Computed values

MgLa3Ru in Pm-3m by WC -> formation energy -0.09 eV atom⁻¹
Sb2GaPAs2 in Imm2, on the lattice of In2GaPAs2 by DFT-PBEsol (remark: without LO-TO splitting) -> ω_max(Γ) 341 1/cm
TiMnAs in P-62m, spins up-up-down by DFT-PBEsol -> electron spin polarization in an energy window around E_F 11.61 %, maximum site-projected spin moment 1.430 Bohr magnetons, energy relative to the solution from a ferromagnetic initial guess -41.91 meV per Mn atom
RhCoNi2Ag2 in Cm by DFT-HSE06 -> magnetization M 0.78 μ_B/atom